ordered GeTa0.5Nb1.5Te4 (P1), (001) facet | r2SCAN+rVV10 | surface energy: 0.17 J m-2
LaAlC3N6 (R3c), (10-11) facet | r2SCAN | surface energy: 0.55 J m-2
Be7Co4Ti3Si (Immm), (110) facet, spin-unpolarized | r2SCAN | surface energy: 2.47 J m-2
CeThO4 (P-3m1), (01-13) surface | r2SCAN+rVV10 (remark: may be polar) | surface energy: 1.30 J m-2
GeS2 (Ibam), (130) facet | r2SCAN+rVV10 | surface energy: 0.13 J m-2
Os3Nd2CaSi9 (Fmm2), (310) facet | r2SCAN | surface energy: 1.41 J m-2
C3F4 (Pbcn), (112) surface | r2SCAN+rVV10 | surface energy: 0.16 J m-2
SnCdAg2Se3S (Cm), (111) facet | r2SCAN+rVV10 | surface energy: 0.49 J m-2
Al7Pt4Y3 (C2/m), (111) facet | r2SCAN | surface energy: 1.55 J m-2
GaDy3O6 (Cmc2_1), (221) facet | r2SCAN (remark: may be polar) | surface energy: 1.30 J m-2
Bi4NaS7 (R-3m), (0001) facet | r2SCAN+rVV10 | surface energy: 0.15 J m-2
AlLaN2 (P3_121), (11-22) facet | r2SCAN | surface energy: 1.81 J m-2
wurtzite MnO, (10-10) facet | r2SCAN+U | surface energy: 1.02 J m-2
ordered Mg0.75Zn1.25PtO4 (P2/m), (100) facet | r2SCAN | surface energy: 1.64 J m-2
W2Se3S (Cm), (10-1) surface | r2SCAN (remark: may be polar) | surface energy: 0.71 J m-2
MgAl2Ge2 (P-3m1), (10-10) surface | r2SCAN | surface energy: 0.85 J m-2